{"compound": "Na4Zn2Sn3O10", "space_group": "Cm", "method": "DFT (r2SCAN)", "density ρ [g/cc]": 5.20, "decomposition energy ΔEd (compound minus competing phases) [meV per atom]": 58, "atomisation energy per atom [eV per atom]": 4.19}
{"compound": "Si: silicon with 1 C, 1 N and 2 H added, and 1 Si removed, in charge state −1, structure 672ebb", "method": "DFT (r2SCAN)", "energy relative to the initial configuration [eV]": -1.82}
{"compound": "ZnInAlSe4", "space_group": "I-4", "system": "(001) surface", "method": "band alignment in G0W0 (on r²SCAN's bands)", "ionisation energy of the most stable surface (G₀W₀) [eV]": 6.91, "E_vac − E_CBM (G_0W_0) [eV]": 4.08}
{"compound": "Al30Ga18N48 doped with tin and strained to +1%", "method": "HSE (32% exact exchange)", "excess energy over the unstrained binary constituents [meV per cation]": 7}
{"compound": "GaSb under +1.3% strain", "method": "VASP (HSE06, coarse mesh)", "log10 of the direct electron Auger coefficient Cn [cm⁶/s]": -28.67, "valley offset ΔE from Γ to the lower of X and L [eV]": 0.258}
{"compound": "GaSe, doped with 10^18.5 cm⁻³ Zn, grown at 900 °C with anion share 0.7", "method": "HSE06 defect energies in mass action", "log₁₀(p/cm⁻³)": 16.43}
{"compound": "Ni2Cu3Al6", "space_group": "P-3m1", "method": "DFT (r2SCAN)", "net spin moment [Bohr magnetons per atom]": 0.0}
{"compound": "Li3Mg2SbTe2", "space_group": "P3m1", "system": "H_i", "method": "r²SCAN, against HSE06's band edges", "deepest defect transition level, from the nearer of the VBM and CBM [eV]": 0.89, "donor ionization energy ΔED from the conduction band edge [eV]": 1.45, "acceptor level above the VBM [eV]": 0.89}
{"compound": "NbN on nitride planes Al·Al·Al·Al·Ga·Al·Al·Al·Ga·Al·Al on GaN at +0% strain, In in channel plane 5", "method": "Our DFT code (LDA)", "remark": "planes in order from the GaN", "sheet concentration Ns [10¹²/cm²]": 22.4, "mean barrier height ⟨ΦB⟩ [eV]": 1.53, "minimum nitride-plane buckling [Å]": 0.55, "depth of the electron gas [Å]": 9.42, "sub-band separation [eV]": 0.845}
{"compound": "Tl3PaSe4", "space_group": "I-43m", "method": "hybrid DFT (HSE06)", "calculated band-gap energy [eV]": 1.2}
{"compound": "anion-first GaP on +1% strained Si", "method": "DFT (PBEsol)", "magnitude of the barrier strain [%]": 0.926}
{"compound": "LuCu2InO4", "space_group": "P-3m1", "method": "DFT (PBEsol)", "density ρ [g/cc]": 7.14}
{"compound": "Ti3Sn (AuCu3 prototype, tin richness 1)", "method": "Our DFT code (PBE, five facets)", "dominant-facet area fraction [%]": 63.7, "Φ_avg [eV]": 4.18, "average of the surface stress [N/m]": 0.750}
{"compound": "MgIn2O2Cl4", "space_group": "C2/m", "method": "DFT (r2SCAN)", "DOS effective mass of electrons mde [m₀]": 0.47, "m*e along the lightest axis [m₀]": 0.38, "effective electron mass mn* in the direction of largest mass [m₀]": 0.58, "splitting between the lowest and next conduction bands at the conduction band minimum [eV]": 1.80, "density of states effective mass of holes mdh [m₀]": 7.38, "mh* along the lightest direction [m₀]": 2.84}
{"compound": "BP, doped with 10^19.2 cm⁻³ Be, grown at 1100 °C with anion share 0.5", "method": "VASP (PBEsol with hybrid band edges)", "remark": "in holes, at the solubility limit", "log₁₀(doping limit/cm⁻³)": 18.64}
{"compound": "SrLa3ZnGa5", "space_group": "Amm2", "method": "DFT (r2SCAN)", "formation energy from the elements [eV per atom]": -0.6}